Simulation summary

Ti4NbN5 (space group Immm), (001) surface, 15.2 Å film by PBE -> density of states within about 0.2 eV of the Fermi level 0.446 states/eV per atom
(010) MnP-type PtSi surface, thickness t = 5.4 Å by PBEsol -> density of states within about 0.2 eV of the Fermi level 0.387 states/eV per atom
(110) HfZrZn surface (space group I4mm), thickness t = 9.1 Å by PBE -> density of states within about 0.2 eV of the Fermi level 1.044 states/eV per atom
SbVSe4 (space group P2/m), sheet, 1 layer by PBE -> density of states within about 0.2 eV of the Fermi level 0.657 states/eV per atom, largest spin moment on one atom 1.125 μB
(100) Sc3RuC4 surface (space group Immm), thickness t = 6.6 Å by LDA -> density of states within about 0.2 eV of the Fermi level 0.706 states/eV per atom
ScSe, (110) film, about 12 Å thick, with Te for the outermost Se by PBEsol -> density of states within about 0.2 eV of the Fermi level 0.589 states/eV per atom
HfNbC2 (space group P-6m2), (11-20) surface, 8.0 Å film by PBEsol -> density of states within about 0.2 eV of the Fermi level 0.532 states/eV per atom
ordered FeS0.5Se0.5 (space group P4mm), 2D sheet, 1 monolayer by LDA -> density of states within about 0.2 eV of the Fermi level 0.613 states/eV per atom
Mn2IrCoGe2 (space group P-6m2) by PBEsol -> density of states within about 0.2 eV of the Fermi level 0.714 states/eV per atom, spin polarisation near the Fermi level -3.92 %, shear modulus (Hill average) 48.67 GPa, Young's modulus (Hill average) 133.6 GPa, elastic constant C11 305.9 GPa, elastic constant C12 212.0 GPa
(10-10) ε-TiO surface, thickness t = 11.4 Å by PBE -> density of states within about 0.2 eV of the Fermi level 0.562 states/eV per atom
PdBr2 (space group R-3m), 2D sheet, 3-layer by rev-vdW-DF2 -> density of states within about 0.2 eV of the Fermi level 1.760 states/eV per atom
Si3CGe2 (space group Imm2) by LDA -> density of states within about 0.2 eV of the Fermi level 0.083 states/eV per atom